Calculated properties

Q: What does DFT (LDA) give for Sn substituting for In in chalcopyrite AgInSe2 (I-42d) (1 in 8) (remark: doubtful: it includes the strain energy of another functional's geometry)?
A: The substitution energy is 0.96 eV.

Q: What does DFT-PBE give for Ag incorporated on the Mg sublattice (Ag_Mg) (next to 1 S and 3 Se) in trigonal Cd₄Mg₂S₅Se (#156) (1 in 6)?
A: The substitution energy is 3.30 eV.

Task: estimate the PET-OMAD-S (machine-learned potential) result for Hf incorporated on the vanadium sublattice (Hf_V) in tetragonal CoVSi (#119) (under -1% of biaxial strain in the (001) plane (on the ordered crystal's own axes), 1 in 8).
Answer: substitution energy 0.15 eV

Q: What does DFT-r2SCAN give for P substituting for C in SnSi2CGe2 (P3m1) (1 in 4) (remark: doubtful)?
A: The substitution energy is -1.07 eV.

Task: estimate the DFT-r2SCAN result for Zr incorporated on the Y sublattice (Zr_Y) in tetragonal InSc₂YN₄ (#119) (1 in 4) (remark: doubtful: it includes the strain energy of another functional's geometry).
Answer: substitution energy -0.14 eV

Task: estimate the MACE-MPA-0 (machine-learned potential) result for Ge incorporated on the Al sublattice (Ge_Al) (next to 1 Al and 3 Se) in rhombohedral ordered AlSe₀.₅S₀.₅ (#160) (1 in 14) (remark: doubtful: it includes the strain energy of another functional's geometry).
Answer: substitution energy 1.12 eV

Q: What does TPSS give for Ga incorporated on the Sc sublattice (Ga_Sc) in AlScO₃ perovskite (1 in 8) (remark: doubtful: it includes the strain energy of another functional's geometry)?
A: The substitution energy is 4.75 eV.

Q: What does PBE+D3(BJ) give for Bi incorporated on the Zn sublattice (Bi_Zn) in cubic ZnLi₃ (#225) (1 in 8) (remark: doubtful: it includes the strain energy of another functional's geometry)?
A: The substitution energy is -1.65 eV.

Q: What does PET-OMat-S (machine-learned potential) give for Fe incorporated on the Nb sublattice (Fe_Nb) in trigonal WNbS₃Se (#156) (1 in 4) (remark: doubtful: it includes the strain energy of another functional's geometry)?
A: The substitution energy is 1.39 eV.

Task: estimate the LAK result for N incorporated on the C sublattice (N_C) (site 4 of 4) in trigonal ordered Ge₀.₂₅Si₀.₇₅C (#156) (1 in 16) (remark: doubtful: it includes the strain energy of another functional's geometry).
Answer: substitution energy 0.67 eV

Q: What does DFT-PBEsol give for Ga incorporated on the Sn sublattice (Ga_Sn) (site 1 of 3) in orthorhombic ordered Sn₀.₃₁₂₅Ge₀.₆₈₇₅ (#25) (1 in 10)?
A: The substitution energy is -0.02 eV.

Task: estimate the DFT-PBEsol result for Si incorporated on the B sublattice (Si_B) in calcite-type GaBO₃ (1 in 8).
Answer: substitution energy 2.56 eV

Task: estimate the PET-OMAD-S (machine-learned potential) result for In incorporated on the Si sublattice (In_Si) (site 1 of 5) in orthorhombic ordered CoNiSi₃.₅Ge₀.₅ (#42) (1 in 14).
Answer: substitution energy 1.54 eV

Q: What does PET-OMat-S (machine-learned potential) give for Mo incorporated on the Ti sublattice (Mo_Ti) in rhombohedral NbTiH₄ (#166) (1 in 4)?
A: The substitution energy is 1.60 eV.

Task: estimate the PET-MAD-S 1.6 (machine-learned potential) result for Si incorporated on the Sb sublattice (Si_Sb) in rhombohedral Au₅Sb (#155) (1 in 4).
Answer: substitution energy 0.05 eV

Q: What does r²SCAN+rVV10 give for Ga incorporated on the Pb sublattice (Ga_Pb) in trigonal PbSi₃C₄ (#156) (1 in 4) (remark: doubtful)?
A: The substitution energy is -3.41 eV.